Calculations on Ru diffusion via vacancies in AlOs (Pm3̄m) (on the Al sublattice, in a pair with one Al vacancy) with r²SCAN (remark: in the lowest pair an atom of Os has filled the Al vacancy and left its own site empty) yield a Q_Bader(Ru), lowest-energy state of 0.03 e, a μ(Ru) in the lowest-energy state of 0.45 Bohr magnetons, a defect-induced volume change upon relaxation, lowest-energy state of -1.0 Å³, a shortest Ru-Os distance in the lowest-energy state of 2.55 Å and a shortest Ru-Al distance in the lowest-energy state of 2.84 Å.
With r²SCAN, we obtain for Ru migration by the vacancy mechanism in IrSi (Pnma) (on Ir's site, paired with a vacancy of Ir, axes b < a < c) a Q_Bader(Ru), lowest-energy state of -0.57 e, a μ(Ru) in the lowest-energy state of 0 Bohr magnetons, a defect-induced volume change upon relaxation, lowest-energy state of -4.9 Å³, a shortest Ru-Si distance in the lowest-energy state of 2.38 Å and a shortest Ru-Ir distance in the lowest-energy state of 2.83 Å.
With r2SCAN on r2SCAN+rVV10 geometries, we obtain for a surface Ru atom (bonded to 9 Ru, and to F of the adsorbate; 1.2 Å below the adsorbate-free surface's top heavy atom; one of 4 alike) beside the adsorbed product of the step WF6 → WF5* + F* on (2×2)-O/Ru(0001) (0.25 ML, hcp hollow) (adsorption density 0.99 nm⁻²) (remark: the product may have lower forms) an atoms-in-molecules (AIM) charge on Ru in the ground state of 0.20 e, a Bader charge on Ru in the core-hole state, including the charge of the hole of -0.10 e and a max–min spread in initial-state Ru 3d5/2 chemical shifts among like atoms of 0.17 eV.
Calculations on a single additional Ru atom in NiSi (Pnma) (occupying a Ni site after displacing its Ni atom) with r²SCAN yield a q_Bader(Ru) of -1.18 e, a local magnetic moment on Ru of 0 Bohr magnetons, a relaxation volume of 18.1 Å³, a shortest Ru-Si interatomic distance of 2.31 Å and a shortest Ru-Ni interatomic distance of 2.66 Å.